Simulation summary

Crystal  Case  Method  Remark  Electron affinity (from the bulk band edge, mean of both faces) [eV]
substrate-free ZrO2 film 3 cation layers thick, cut parallel to the (-111) plane of the monoclinic P21/c crystal  2 F in place of one O, substitution density 4 per 44 Å² on each surface  HSE06 on r²SCAN+rVV10 geometries  not checked against measurements; the k-mesh can miss a band edge  5.35
a free-standing (100) film of 6 cation layers cut from antipolar orthorhombic (Pbca) HfO2  indexed on a 10.0 × 5.2 × 5.0 Å cell, with 1 NH3 taken up on each face per 26 Å² cell  r²SCAN+rVV10  not checked against measurements; sensitive to the arrangement of H; the k-mesh can miss a band edge  0.92
unsupported 6-cation-layer (010) slab cleaved from ferroelectric o-Hf0.5Zr0.5O2 (Pca21)  polar c axis, alternating Hf and Zr planes, 2×1 supercell, clean surfaces  HSE06 on r²SCAN+rVV10 geometries  not checked against measurements; the k-mesh can miss a band edge  3.47